Simulation summary

| formula | space group | case | theory | remark | result |
|---|---|---|---|---|---|
| the second transition state in the aqueous cleavage of the Si-N bond of Si(NHSiH3)3-NH2 (a cluster model of silicon nitride) by water (helped by NH3) | - | 3 further explicit waters, etchant at 1 mol/L, associative path; at this point: H transfer | B3LYP-D4/C-PCM | - | Si-N distance (bond to the leaving group) 1.822 Å; magnitude of the imaginary frequency 1094 cm-1 |
| N-substituted PtSi(011) (Si-terminated, one Si → N, site depth 3.1 Å) | - | b < a < c setting, N relaxes off-site | rev-vdW-DF2 | this method missed its lab check on pure metals; a host atom moved far off its site; metastable, as the impurity lies lower away from the site | substitution energy (N taken from gaseous NH3 minus 3/2 H2, Si returned to solid Si) 3.43 eV |
| single Cu adatom on diamond(111), with one H on each top C atom | - | - | r²SCAN+rVV10 | a lower site between the capping atoms may have been missed | distance to the nearest H atom (at its lowest site) 2.08 Å; height above the clean surface's outermost atom (at its lowest site) 1.53 Å; Bader charge (at its lowest site) -0.02 e; magnitude of its Hirshfeld spin moment (at its lowest site) 0.75 μB |
| the aqueous cleavage of the Si-H bond of SiH(SiH3)2-H (a cluster model of silicon) by H2F3⁻ | - | 3 further explicit waters, etchant at 1 mol/L, associative path | DLPNO-CCSD(T)/CBS//B3LYP-D4 plus ωB97M-V/SMD solvation | this method missed its lab check | Gibbs energy barrier at 25 °C (largest rise from the reactants or any minimum reached first) 95.0 kJ/mol; log10 of the Eyring rate per bond in s⁻¹ (25 °C, 1 mol/L of etchant) -3.8 |
| step from cyclo[CCH2CH2CHCH(O)CH2CH2CH]* and O* (initial state) to cyclo[CCCH2CH2CH(O)CHCH2CH2]* and OH* (final state) on the Ir(211) facet | - | - | rev-vdW-DF2 | not checked against measurements | reaction energy (each species adsorbed separately) -0.30 eV |
| reaction AsF4⁺(g) → AsF3⁺(g) + F(g) | - | - | ωB97M-V//ωB97X-D3(BJ) | not checked against measurements; unsure, as CCSD(T) disagrees | dissociation energy at 0 K 4.23 eV |
| aqueous conversion of [Zn(NH3)3(H2O)3]²⁺ (distorted octahedral, singlet) to [Zn(NH3)3(H2O)2]²⁺ (trigonal bipyramidal, singlet) | - | water gained or lost referenced to the liquid | LC-ωPBE-D3(BJ)/SMD//B3LYP-D4 with no outer waters | not checked against measurements | standard Gibbs energy change at 25 °C -21.8 kJ/mol |
| anatase TiO2/HfO2 (001) superlattice | - | 2 and 2 cation planes in turn, stress-free, space group P21/m, the ideal anatase cell's axes a ≤ b, single domain at 0 K and fixed strain | LDA | the same calculation in r2SCAN+rVV10 missed its lab check | lowest principal static permittivity 12.9; middle principal static permittivity 30.6; highest principal static permittivity 41.8 |
| D513 Cu2Al3(11-20) under a thin melt-quenched SiO2 layer | - | 38×10¹⁴ atoms/cm² in the layer, 2-sample average, 142 Å² lateral cell | LAK + Boltzmann transport | the same calculation in r2SCAN missed its lab check on pure metals; a learned potential made the layer; a wider cell would probably scatter more | diffuseness 1 - p of electron scattering (share of drift momentum lost, 0 if specular) 0.829; added resistivity times thickness per surface of a thick film (averaged over current directions) 23.59 μΩ cm nm; added resistivity times thickness per surface of a thick film (current along [0001]) 29.00 μΩ cm nm; added resistivity times thickness per surface of a thick film (current along [1-100]) 18.11 μΩ cm nm |
| electron-induced cleavage of a free Hf(SiH3)Cl3 molecule into neutral HfCl3, the SiH3⁺ fragment ion and 2 outgoing electrons | - | - | CCSD(T)//ωB97X-D3(BJ) | not checked against measurements | thermochemical threshold energy at 0 K 10.74 eV |
| non-crystalline In–Ga–Zn oxide with [In]:[Ga]:[Zn] = 1:4:1 | - | O atom (bonded to 2 In and 1 Ga; 3.84 Å from the defect) at interstitial H (charge -1; as a hydroxyl; nearest metals Ga at 2.4 Å, Ga at 2.4 Å, Ga at 2.5 Å, In at 2.7 Å and In at 2.9 Å) | HSE06 on r²SCAN geometries | such values missed their lab check; a learned potential made the glass; metals trap two of the electrons, and in HSE06 such forms are almost never as stable as charge +1; includes a lasting rearrangement of the glass | quadrupole coupling C_Q of ¹⁷O 4.56 MHz |
| Cu | No. 225 | uniaxial tension along [111] superimposed on a constant hydrostatic pressure of 4 GPa, other stress components relaxed, stress and strain relative to the hydrostatic state | r2SCAN | past the first instability in r2SCAN | distance between the Cu-Cu neighbours that the load stretches most (at 12.5% tensile strain) 2.703 Å; distance between the Cu-Cu neighbours that the load stretches most (at 15% tensile strain) 2.745 Å; distance between the Cu-Cu neighbours that the load stretches most (at 17.5% tensile strain) 2.787 Å; distance between the Cu-Cu neighbours that the load stretches most (at 18.1% tensile strain) 2.798 Å; distance between the Cu-Cu neighbours that the load stretches most (at 18.8% tensile strain) 2.809 Å; distance between the Cu-Cu neighbours that the load stretches most (at 20% tensile strain) 2.830 Å |